With harmonic transition-state theory on rev-vdW-DF2, we obtain for the reaction HCOOH* → CHOH* + O* on Ru(0001) precovered with 1.3 cod per nm² (1.59 nm² cell, cod: 1,5-cyclooctadiene) (remark: this method missed its lab check on clean surfaces' barriers; any barrier to entering the layer is left out) a log10 of the reaction probability per collision from the gas (300 °C, if the layer doesn't block it) of -3.4.
Calculations on the reaction Ir(MeCp)(cod)* → Ir(cyclo[C(CH2)CHCHCHCH])(cod)* + H* on Ir(111) precovered with 7.4 O per nm² (1.61 nm² cell, cod: 1,5-cyclooctadiene) with harmonic transition-state theory on r2SCAN+rVV10//rev-vdW-DF2 (remark: the same calculation in rev-vdW-DF2 missed its lab check on clean surfaces' barriers; any barrier to entering the layer is left out; may be too fast, as any rise to the separated fragments isn't counted) yield a log10 of the reaction probability per collision from the gas (300 °C, if the layer doesn't block it) of -0.1.
Calculations on cleavage of Si$_{2}$Cl$_{6}$* to 2 SiCl$_{3}$* on Ni/Si-terminated NiSi(111) at 6.9 CO nm⁻² precoverage (1.16 nm² cell) with harmonic transition-state theory on RPBE//rev-vdW-DF2 (remark: the surface itself rearranges; only an estimate, as no saddle converged; may be too fast, as any rise to the separated fragments isn't counted) yield a log10 of the reaction probability per collision from the gas (300 °C, if the layer doesn't block it) of -45.6.
Calculations on the reaction SiH3N(CH3)2* → N(CH3)2* + SiH3* on Ru/Si-terminated CsCl-type RuSi(110) precovered with 4.1 N(CH3)2 per nm² (0.97 nm² cell) with harmonic transition-state theory on RPBE//rev-vdW-DF2 (remark: the saddle has no imaginary mode on a rigid slab; the surface itself rearranges; the layer rearranges into a higher form than its reference, and a lower one may exist; may be too fast, as any rise to the separated fragments isn't counted; further bonds break past the saddle) yield a log10 of the reaction probability per collision from the gas (300 °C, if the layer doesn't block it) of -33.2.
With harmonic transition-state theory on r2SCAN+rVV10//rev-vdW-DF2, we obtain for the reaction Rh(cod)(Cp)* → Rh(cyclo[CH2CH2CHCHCH2CHCHCH])(Cp)* + H* on Rh(211) precovered with 1.1 (Cp) per nm² (1.78 nm² cell, cod: 1,5-cyclooctadiene) (remark: the same calculation in rev-vdW-DF2 missed its lab check on clean surfaces' barriers; the slab's lower magnetic state isn't used; may be too fast, as any rise to the separated fragments isn't counted) a log10 of the reaction probability per collision from the gas (300 °C, if the layer doesn't block it) of 0.0.
Calculations on the reaction HCOOH* → HCO* + OH* on Mo(321) precovered with 2.4 (Cp) per nm² (1.67 nm² cell) with harmonic transition-state theory on rev-vdW-DF2 (remark: this method missed its lab check on clean surfaces' barriers; the layer has a lower arrangement that the search missed; any barrier to entering the layer is left out) yield a log10 of the reaction probability per collision from the gas (300 °C, if the layer doesn't block it) of 0.0.
Calculations on the transfer of one bromine atom from ScBr$_{3}$* to the surface, leaving ScBr$_{2}$*, on Al$_{3}$Sc(111) (Al/Sc-terminated, 8.6 preadsorbed CH$_{3}$/nm²) (1.16 nm² cell) with harmonic transition-state theory on rev-vdW-DF2 (remark: this method missed its lab check on clean surfaces' barriers; the barrier may be too high, as the path starts above the reactants' lowest state; the saddle has no imaginary mode on a rigid slab; may be too fast, as any rise to the separated fragments isn't counted) yield a log10 of the reaction probability per collision from the gas (300 °C, if the layer doesn't block it) of -8.6.
Calculations on the reaction Cu(Me-amd)* → Cu(CH3NC(CH3)NCH2)* + H* on Al-terminated θ-CuAl2(001) precovered with 6.2 C2H5 per nm² (1.46 nm² cell, Me-amd: N,N'-dimethylacetamidinate) with harmonic transition-state theory on r2SCAN+rVV10//rev-vdW-DF2 (remark: the same calculation in rev-vdW-DF2 missed its lab check on clean surfaces' barriers; the layer has a lower arrangement that the search missed; the surface itself rearranges; the layer rearranges into a higher form than its reference, and a lower one may exist; may be too fast, as any rise to the separated fragments isn't counted) yield a log10 of the reaction probability per collision from the gas (300 °C, if the layer doesn't block it) of 0.0.